Calculated properties

crystal & space group & functional & result \\
\hline
Ga2AlP3 & P3m1, no. 156 & SevenNet-l3i5 (machine-learned potential) & C44 35.39 GPa \\
CdZnS2 & P3m1 & Stillinger-Weber (force field) & C44 31.84 GPa \\
TiSi3C4 & P3m1, no. 156 & PET-OMat-S (machine-learned potential) & C44 61.55 GPa; isotropic Poisson ratio (VRH) 0.261; longitudinal acoustic velocity (polycrystalline average) 9.954 km s⁻¹; aggregate shear-wave velocity V_S 5.663 km s⁻¹; Θ_D (elastic) 837.7 K \\
RuCu & Pm-3m, no. 221 & DFT-PBEsol & C44 189.5 GPa; isotropic Poisson ratio (VRH) 0.365 \\